1. LaCCl (C2/m): r2SCAN+rVV10 modulus of rigidity (G) 17 GPa, Young's modulus 43 GPa
2. ordered MoSe0.5S1.5 (#156): r2SCAN+D4 density ρ 5.41 g/cm^3, energy above the lowest-energy combination of other phases 7 meV per atom